Hf₂ZrTi₂N₅ in R-3m, +0.75% [0001] uniaxial strain; MACE-MPA-0 (machine-learned potential); energy relative to the unstrained cell: 0.584 meV/atom; uniaxial stress, positive in tension: 2.260 GPa
Ce₂GaSb₄As in Cmmm; PET-OMat-S (machine-learned potential); bulk modulus: 58 GPa
MgHgHF₃ in Cmcm; SCAN (remark: doubtful: it includes the strain energy of another functional's geometry); formation energy: -2.01 eV per atom
Na₂AgBi₃S₆ in C2/m, under biaxial strain of +1% in the (001) plane; r²SCAN; electron effective mass: 0.26 electron masses